Computed values

Within r2SCAN+rVV10, CeOSbZn in P4/nmm, tetragonal is found to have an enthalpy of formation of -1.88 eV/atom.

Within DFT (r2SCAN), a neutral chromium vacancy (VCr) in CrRh2Sn in I4/mmm, tetragonal is found to have a change in total supercell magnetisation on introducing a vacancy of 3.05 Bohr magnetons.